First-principles data

A vacancy–calcium defect pair (Vac_N–Ca_Al) in wurtzite AlN in P63mc (charge +1, spin 1/2, about Cs symmetry, nucleus: Al with 3 N at 1.82 to 1.84 Å, 3.75 Å from the atom with the most spin) was studied in DD-PBE0 on HSE06 geometries, where its quadrupole coupling constant C_Q(²⁷Al) equals 25.7 MHz and its Voronoi atomic spin population ρ equals 0.061 electrons.
Within HSE06, a magnesium–aluminum defect pair (Mg_C–Al_C) in diamond (C) (charge 0, spin 1/2, about Cs symmetry, nucleus: Al with 6 C at 1.88 to 2.26 Å and 1 Mg at 2.16 Å, part of the defect, 1.93 Å from the atom with the most spin) is found to have a quadrupole coupling constant C_Q(²⁷Al) of -8.30 MHz, an EFG asymmetry (V_xx − V_yy)/V_zz of 0.44, a Voronoi atomic spin population ρ of 0.036 electrons, an atomic s spin population ρ_s (PAW sphere) of -0.007 electrons, an atomic p spin population ρ_p (PAW sphere) of 0.012 electrons and a N_d↑ − N_d↓ in the atom's PAW sphere of 0.036 electrons.
A calcium–carbon defect pair (Ca_Al–C_Al) in sapphire (Al2O3) (charge +1, spin 1/2, about C1 symmetry, nucleus: Al with 6 O at 1.80 to 2.00 Å, 1.8 Å from the atom with the most spin) was studied in PBEsol on HSE06 geometries (remark: a lower, rearranged state exists), where its quadrupole coupling constant C_Q(²⁷Al) equals -6.61 MHz and its Voronoi atomic spin population ρ equals -0.002 electrons.
Al on Ti's site next to Mg on Ti's site in rutile TiO2 in P42/mnm (charge 0, spin 1/2, about C1 symmetry, nucleus: Al with 6 O at 1.77 to 2.04 Å, part of the defect, 2.04 Å from the atom with the most spin) was studied in HSE06 (remark: a lower, rearranged state exists), where its quadrupole coupling constant C_Q(²⁷Al) equals 5.96 MHz, its EFG asymmetry (V_xx − V_yy)/V_zz equals 0.72, its Voronoi atomic spin population ρ equals -0.004 electrons, its atomic s spin population ρ_s (PAW sphere) equals -0.001 electrons, its atomic p spin population ρ_p (PAW sphere) equals -0.002 electrons and its N_d↑ − N_d↓ in the atom's PAW sphere equals -0.001 electrons.
A scandium–aluminum defect pair (Sc_Si–Al_Si) in 4H-SiC (4H polytype, charge -1, spin 1/2, on the hexagonal site of Si and the quasi-cubic site of Si, about Cs symmetry, nucleus: Al with 4 C at 1.95 to 1.99 Å, part of the defect, 1.99 Å from the atom with the most spin) was studied in HSE06, where its quadrupole coupling constant C_Q(²⁷Al) equals 6.26 MHz, its EFG asymmetry (V_xx − V_yy)/V_zz equals 0.26, its Voronoi atomic spin population ρ equals 0.007 electrons, its atomic s spin population ρ_s (PAW sphere) equals -0.003 electrons, its atomic p spin population ρ_p (PAW sphere) equals -0.001 electrons and its N_d↑ − N_d↓ in the atom's PAW sphere equals 0.008 electrons.
Within r²SCAN on HSE06 geometries, a sulfur–aluminum defect pair (S_O–Al_Si) in alpha-quartz SiO2 (charge 0, spin 1/2, about C1 symmetry, nucleus: Al with 3 O at 1.69 to 1.71 Å and 1 S at 2.33 Å, part of the defect, 2.33 Å from the atom with the most spin) is found to have a quadrupole coupling constant C_Q(²⁷Al) of 19.0 MHz and a Voronoi atomic spin population ρ of -0.008 electrons.
Within HSE06, a vacancy–aluminum defect pair (Vac_O–Al_La) in A-type La2O3 (charge -2, spin 1, on the O site with 4 La at a mean 2.39 Å, about C1 symmetry, nucleus: Al with 3 O at 1.83 to 1.86 Å, part of the defect, 3.91 Å from the atom with the most spin) (remark: the ground state is unsure; probably depends on the cell's size) is found to have a quadrupole coupling constant C_Q(²⁷Al) of 8.58 MHz, an EFG asymmetry (V_xx − V_yy)/V_zz of 0.73, a Voronoi atomic spin population ρ of 0.006 electrons, an atomic s spin population ρ_s (PAW sphere) of 0.001 electrons and an atomic p spin population ρ_p (PAW sphere) of 0.001 electrons.